crystal	functional	remark	result
Sr₂B₂O₅(001) [P2₁/c]/Si(110) [Fd3̄m] heterojunction	r2SCAN+rVV10 with HSE06 band edges	-	valence offset (film less substrate) -4.93 eV; conduction offset (film less substrate) 0.119 eV
P63mc PbI2(0001) [4H polytype] on P41212 TeO2(100)	r2SCAN+rVV10 with HSE06 band edges	-	valence offset (film less substrate) -0.0896 eV; conduction offset (film less substrate) -2.02 eV
CaO(100) [Fm3̄m]/ZrO₂(111̄) [P2₁/c] heterojunction	r2SCAN+rVV10 with HSE06 band edges	-	valence offset (film less substrate) 1.18 eV; conduction offset (film less substrate) 1.29 eV
Pm-3m SrTiO3(110) on Pnma Sb2S3(100)	r2SCAN+rVV10 with HSE06 band edges	-	valence offset (film less substrate) -1.16 eV; conduction offset (film less substrate) 0.387 eV
NaI(100) [Fm3̄m]/BaS(100) [Fm3̄m] heterojunction	r2SCAN+rVV10 with HSE06 band edges	-	valence offset (film less substrate) 0.111 eV; conduction offset (film less substrate) 1.51 eV
I4/mmm Sr4As2O(001) on Pmc21 AlInN2(010) [wurtzite (10-10)]	r2SCAN+rVV10 with HSE06 band edges	-	valence offset (film less substrate) 0.977 eV; conduction offset (film less substrate) 0.210 eV
Fm-3m KF(100) on Pnnm CaCl2(010)	r2SCAN+rVV10 with HSE06 band edges	-	valence offset (film less substrate) -0.0737 eV; conduction offset (film less substrate) 1.28 eV
Fm-3m NaF(100) on P21/c HfO2(11-1)	r2SCAN+rVV10 with HSE06 band edges	-	valence offset (film less substrate) -2.78 eV; conduction offset (film less substrate) 0.391 eV
NaI(100) [Fm3̄m]/RbN₃(112) [I4/mcm] heterojunction, lattice match 4	r2SCAN+rVV10 with HSE06 band edges	-	valence offset (film less substrate) 0.164 eV; conduction offset (film less substrate) -0.927 eV
Ba₃P₂O₈(0001) [R3̄m]/Tm₂O₂S(0001) [P3̄m1] heterojunction	r2SCAN+rVV10 with HSE06 band edges	4f levels left out	valence offset (film less substrate) -1.76 eV; conduction offset (film less substrate) 1.16 eV
Ga₂O₃(011̄2) [R3̄c]/Sr₃SiO₅(110) [P4/ncc] heterojunction	r2SCAN+rVV10 with HSE06 band edges	-	valence offset (film less substrate) -1.18 eV; conduction offset (film less substrate) -2.15 eV
F-43m SiGe(110) on P4/nmm SnO(001)	r2SCAN+rVV10 with HSE06 band edges	-	valence offset (film less substrate) 0.0406 eV; conduction offset (film less substrate) 0.807 eV
MgCl₂(0001) [P3̄m1]/CdTe(110) [F4̄3m] heterojunction	r2SCAN+rVV10 with HSE06 band edges	-	valence offset (film less substrate) -3.55 eV; conduction offset (film less substrate) 2.16 eV
RbF(100) [Fm3̄m]/CaS(100) [Fm3̄m] heterojunction, lattice match 2	r2SCAN+rVV10 with HSE06 band edges	-	valence offset (film less substrate) -4.00 eV; conduction offset (film less substrate) 0.344 eV
R-3m MgCN2(01-12) on P21/c TaON(100)	r2SCAN+rVV10 with HSE06 band edges	-	valence offset (film less substrate) 0.404 eV; conduction offset (film less substrate) 2.35 eV
AgCl(100) [Fm3̄m]/MgB₇(010) [Imma] heterojunction	r2SCAN+rVV10 with HSE06 band edges	-	valence offset (film less substrate) -1.20 eV; conduction offset (film less substrate) -0.993 eV
BaF₂(110) [Fm3̄m]/ZrO₂(100) [P4₂/nmc] heterojunction, lattice match 2	r2SCAN+rVV10 with HSE06 band edges	-	valence offset (film less substrate) -2.21 eV; conduction offset (film less substrate) 0.934 eV
BaGeF₆(101̄0) [R3̄m]/HfZrO₄(001) [P2₁] [ferroelectric hafnia (100)] heterojunction	r2SCAN+rVV10 with HSE06 band edges	-	valence offset (film less substrate) -2.71 eV; conduction offset (film less substrate) 0.130 eV
Fm-3m MgO(100) on P-43m Cu3NbSe4(100)	r2SCAN+rVV10 with HSE06 band edges	-	valence offset (film less substrate) -1.24 eV; conduction offset (film less substrate) 3.31 eV
CaTiO₃(001) [Pnma]/GaAs(110) [F4̄3m] heterojunction	r2SCAN+rVV10 with HSE06 band edges	-	valence offset (film less substrate) -3.66 eV; conduction offset (film less substrate) -1.04 eV
CaSO₄(010) [Cmcm]/HfO₂(100) [Pca2₁] heterojunction	r2SCAN+rVV10 with HSE06 band edges	-	valence offset (film less substrate) -0.304 eV; conduction offset (film less substrate) 1.87 eV
ZnFe₂O₄(100) [Fd3̄m]/CoCr₂O₄(100) [Fd3̄m] heterojunction	r2SCAN+rVV10 with HSE06 band edges	-	valence offset (film less substrate) -0.190 eV; conduction offset (film less substrate) -1.16 eV
KF(100) [Fm3̄m]/Ca₂Ga₂O₅(110) [Ima2] heterojunction	r2SCAN+rVV10 with HSE06 band edges	-	valence offset (film less substrate) -2.92 eV; conduction offset (film less substrate) 1.48 eV
I-42m Cu2ZnGeS4(103) on I-42d CuGaS2(103), fit 2	r2SCAN+rVV10 with HSE06 band edges	-	valence offset (film less substrate) 0.0849 eV; conduction offset (film less substrate) -0.437 eV
Fm-3m CaS(100) on P-3m1 La2O2S(01-11)	r2SCAN+rVV10 with HSE06 band edges	-	valence offset (film less substrate) 0.389 eV; conduction offset (film less substrate) -0.299 eV
PbClF(001) [P4/nmm]/PtP₂(100) [Pa3̄] heterojunction	r2SCAN+rVV10 with HSE06 band edges	-	valence offset (film less substrate) -2.25 eV; conduction offset (film less substrate) 0.283 eV
MgF₂(110) [P4₂/mnm]/KrF₂(101) [I4/mmm] heterojunction	r2SCAN+rVV10 with HSE06 band edges	-	valence offset (film less substrate) -0.157 eV; conduction offset (film less substrate) 4.83 eV
F-43m CuBr(110) on Pm-3m PbTiO3(110)	r2SCAN+rVV10 with HSE06 band edges	-	valence offset (film less substrate) 1.39 eV; conduction offset (film less substrate) 0.871 eV
P-3m1 MgI2(0001) on P-62m CaAgAs(10-10)	r2SCAN+rVV10 with HSE06 band edges	-	valence offset (film less substrate) -3.81 eV
Fm-3m NaCl(100) on I-42d CdSnP2(100)	r2SCAN+rVV10 with HSE06 band edges	-	valence offset (film less substrate) -2.63 eV; conduction offset (film less substrate) 2.86 eV
Fm-3m LiBr(100) on Ibam SiS2(110)	r2SCAN+rVV10 with HSE06 band edges	-	valence offset (film less substrate) 0.426 eV; conduction offset (film less substrate) 2.68 eV
ZnS(100) [F4̄3m]/SrBr₂(001) [P4/n] heterojunction	r2SCAN+rVV10 with HSE06 band edges	-	valence offset (film less substrate) 0.588 eV; conduction offset (film less substrate) -1.52 eV